First-principles data

Calculations on the NV⁻ center in diamond with two Ge atoms at cap sites and 0.57% ¹³C under (−1, +2, +2)% strain with VASP (PBE) and PyCCE yield a ¹³C isotropic hyperfine constant a at the C1 site of 98.0 MHz, a mean number of nuclear memory spins per centre of 0.174, a Ramsey decay time of 4.25 µs and a spin-echo coherence time of 1.70 ms.
With VASP (HSE06) and PyCCE, we obtain for NV⁻ in 3C-SiC with side Sn and back Sn, 2% ¹³C and 2.5% ²⁹Si a ¹³C isotropic hyperfine constant a at the C1 site of 134 MHz, a mean number of nuclear memory spins per centre of 0.387 and a Ramsey decay time of 2.28 µs.
Calculations on ClV⁺ in 3C-SiC with back Sn+Sn+Sn at (0, 0, +1)% strain, 3.32% ¹³C and 0.5% ²⁹Si with VASP (PBE) and PyCCE yield a ¹³C isotropic hyperfine constant a at the C1 site of 45.3 MHz, a mean number of nuclear memory spins per centre of 0.419 and a Ramsey decay time of 1.64 µs.